At the r2SCAN level, Ba1 Pb3 (R-3m) (under uniaxial strain of +1.5% in the [0001] direction) shows an average transverse strain of -0.393 %.
At the r2SCAN level, Al1 In6 P7 (R3m) shows an orientationally averaged effective hole mass (harmonic average) of 0.216 m₀.
At the rVV10 level, C6H6S6 (P21/c) (under uniaxial strain of +0.8% in the [010] direction) shows a conduction-band effective mass of 1.49 m₀.
According to r2SCAN+D3(BJ), GaAlNBi (Pmn21) has a DOS near EF (about ±0.2 eV) of 0.281 states/eV per atom.